DFT results

Q: What does SevenNet-l3i5 (machine-learned potential) give for orthorhombic TiNiSi [Pnma, No. 62] (-1% biaxial strain parallel to (010))?
A: The E(ε) − E(0) is 1.530 meV per atom and the mean in-plane stress σ$_∥$ (positive = tensile) is -1.887 GPa.

Task: estimate the PBE result for Au$_7$GeSi [P3m1, No. 156].
Answer: crystallographic density D$_x$ 15.17 g/cm^3, mean distance to the closest neighbouring atom 2.706 Å, length of lattice vector a 4.726 Å, length of lattice vector c 8.373 Å and mean first-shell distance at the Au site 2.967 Å